DFT (r2SCAN) run on Co [P4132], -1.2% biaxial strain in the (001) plane finished: net magnetic moment μ = 1.77 μ_B/atom; vs observed: unstrained Co (phase not stated): saturation moment per atom = 1.72 μB (saturation moment)
DFT-PBEsol run on O4TaTi [No. 13] finished: net magnetic moment μ = 0.16 μ_B/atom